Computed values

[G₀W₀@r2SCAN, with spin-orbit coupling where it matters, at 300 K] Ga2TeSe (P63mc), start: r²SCAN, carriers: holes: hole DOS effective mass (G0W0) = 0.38 mₑ
[G₀W₀@r2SCAN, with spin-orbit coupling where it matters, at 300 K] Be2MgTe3 (Cmc2_1), start: r²SCAN, carriers: holes: hole DOS effective mass (G0W0) = 0.56 mₑ